Calculated properties

At the PBEsol+SOC level, CoNiSb2Zr2 (P-4m2) (on the lattice of Zr2CoNiBi2) shows a D(E) averaged from about 0.2 eV below to about 0.2 eV above E_F of 0.491 states/eV per atom.

At the PBEsol+D3 level, CaMgRb2Sb2 (P-4m2) (+0.5% uniaxial strain along [001]) (remark: doubtful) shows a hole effective mass (harmonic mean over directions) of 0.826 mₑ.

At the WC level, GaSrZn3 (I4mm) (+1.5% biaxial strain in the (110) plane, other dimensions held) shows a D(E) averaged from about 0.2 eV below to about 0.2 eV above E_F of 0.439 states/eV per atom, an E_strained − E_unstrained of 4.489 meV atom⁻¹ and a direction-averaged in-plane stress σ_ip (positive for tension) of 2.348 GPa.

According to DFT (PBEsol), Bi2IInS4 (C2/m) (-3% biaxial strain in the (001) plane) has an atomic volume of 25.7 Å³/atom.

At the HSEsol level, Ni2RuSi5Ti2 (I4mm) (I4mm order with 56% unlike pairs) (remark: doubtful: it includes the strain energy of another functional's geometry) shows a ΔE vs. P4/mmm order of 16.83 meV atom⁻¹.

At the mBEEF level, AgCs2CuTe2 (P-6m2) shows a conduction-band effective mass of 0.11 mₑ.

According to PET-OMat-S (machine-learned potential), CsCl-type cobalt monosilicide (Pm-3m) (+0.5% uniaxial strain along [111]) has an atomic volume of 10.8 Å³/atom.

According to r2SCAN meta-GGA, ZnGa2S2TeSe (P1) (+1.6% uniaxial strain along [001]) has an onset energy of strong light absorption (abs. coeff. 10/μm) of 2.765 eV, a R at 589 nm of 25.38 %, a refractive index at a wavelength of 589 nm of 3.030, an extinction coefficient k at 589 nm of 0.039, a refractive index at a wavelength of 193 nm of 2.176 and an extinction coefficient k at 193 nm of 2.139.

At the DFT (PBEsol) level, Ca2BiNbO6 (C2/m) (-2% uniaxial strain along [010]) (remark: doubtful) shows a conduction-band effective mass of 0.47 mₑ.

At the DFT (PBEsol) level, lithium hexafluorostannate (P-31m) shows an elastic constant C33 of 116.3 GPa, an elastic constant C44 of 47.15 GPa, a Poisson's ratio (Hill) of 0.245, an isotropic aggregate V_P of 5.169 km s⁻¹, a polycrystalline shear wave velocity of 3.003 km s⁻¹ and a Debye temperature from elastic constants of 449.1 K.

At the rev-vdW-DF2 level, PbS4Te (P2/m) shows an E_f of -0.07 eV/atom.

According to HSE06 hybrid DFT, copper molybdate-III (+2% biaxial strain in the (001) plane) has a maximum local spin moment of 0.757 μB.